Calculated properties

| Compound | System | Theory | Remark | log10 of the net rate per site in s⁻¹ at 150 °C, ignoring competing reactions | log10 of the net rate per site in s⁻¹ at 250 °C, ignoring competing reactions | log10 of the net rate per site in s⁻¹ at 350 °C, ignoring competing reactions | log10 of the net rate per site in s⁻¹ at 450 °C, ignoring competing reactions |
|---|---|---|---|---|---|---|---|
| amorphous SiO$_2$ film surface with an areal OH density of 4.1/nm² | reaction PhPO3H2 → C6H6O3P* + H* (by O-H scission, opening one of the surface's Si-O bonds; PhPO3H2 = phenylphosphonic acid), A = 1.45 nm², P = 10 Pa | transition-state theory on HSE06-D3(BJ)//r²SCAN+rVV10 | r2SCAN+rVV10 missed its lab check on sticking probabilities; one patch of a glass that a learned potential made; the product can fall back, so it assumes a further step that takes 1 s; the slab has a lower form; with estimated vibrations | -6.0 | -5.0 | -5.7 | -7.1 |
| amorphous Al2O3 with 7.2 OH per nm² | reaction OH* + OctPO3H2 → C8H18O3P* + H2O (OctPO3H2 = octylphosphonic acid), 2.22 nm² cell, gas at 10 Pa | transition-state theory on r²SCAN+rVV10 | this method missed its lab check on sticking probabilities; includes a surface proton's move; no saddle was found; one patch of a glass that a learned potential made; other bonds change too; the path is probably at a poor site; the slab has a lower form; with estimated vibrations | -2.4 | 1.3 | 3.5 | 4.1 |